First-principles data

r²SCAN gives rhombohedral Sr6AgPt (R-3) a D(E) averaged from about 0.4 eV below to about 0.4 eV above E_F of 0.745 states/eV per atom.
HSE predicts that rhombohedral VRe3Te8 (R-3m) (at the lattice parameters of VMn3Te8) has a largest local spin magnetic moment μ_spin of 1.738 μB.
PET-OMat-S (machine-learned potential) predicts that Pb2CoWO6 (Fm-3m) has a Voigt–Reuss–Hill shear modulus of 47.84 GPa, a Hill-averaged Young's modulus of 128.7 GPa, a second-order elastic constant C11 of 183.7 GPa, a second-order elastic constant C12 of 116.2 GPa, a second-order elastic constant C44 of 60.41 GPa and a Poisson's ratio ν_H in the Hill approximation of 0.345.
GGA-PBEsol gives rhombohedral Pb3HgZn3S7 (R3m) an atomic volume of 25.5 Å^3/atom.